Calculated properties

## vacancy-compensated Zn-doped Hf₀.₅Zr₀.₅O₂ (monoclinic, P21/c) with 3.12% Zn on cation sites and 1.56% vacancies on O sites, epitaxially strained to the (001) plane of the polar phase at -2% biaxial strain, in its own lowest-energy orientation, single Zr₁₆Hf₁₅ZnO₆₃ SQS
r²SCAN+rVV10 results
effective coordination number of oxygen: 3.4
mean interatomic distance from O to its bonded neighbors: 2.112 Å

## antipolar orthorhombic (Pbca) Hf₀.₅Zr₀.₅O₂ doped with 6.25 cat.% Y, charge-compensated by oxygen vacancies on 1.56% of the O sites, epitaxially strained to the (001) plane of the polar phase at +3% biaxial strain, in its own lowest-energy orientation, single Hf₁₅Zr₁₅Y₂O₆₃ SQS
r²SCAN+rVV10 results
effective coordination number of oxygen: 3.4
mean interatomic distance from O to its bonded neighbors: 2.161 Å

## ZrO₂ (polar orthorhombic, No. 29) doped with Al and Ta on 6.25% and 6.25% of the cation sites respectively, fully relaxed, single Zr₂₈Al₂Ta₂O₆₄ SQS
r²SCAN+rVV10 results
effective coordination number of oxygen: 3.3
mean interatomic distance from O to its bonded neighbors: 2.116 Å

## antipolar orthorhombic (Pbca) Hf₀.₅Zr₀.₅O₂ doped with 6.25 cat.% Ga, charge-compensated by oxygen vacancies on 1.56% of the O sites, epitaxially strained to the (001) plane of the polar phase at +2% biaxial strain, in its own lowest-energy orientation, single Hf₁₅Zr₁₅Ga₂O₆₃ SQS
r²SCAN+rVV10 results
effective coordination number of oxygen: 3.4
mean interatomic distance from O to its bonded neighbors: 2.138 Å

## monoclinic (P21/c) Hf0.5Zr0.5O2 with Sc on 6.25% of the cation sites and compensating vacancies on 1.56% of the O sites, clamped to the polar phase's (001) plane at +1% biaxial strain, in its own lowest orientation, one quasi-random Hf15Zr15Sc2O63 cell
r²SCAN+rVV10 results
effective coordination number of oxygen: 3.4
mean interatomic distance from O to its bonded neighbors: 2.138 Å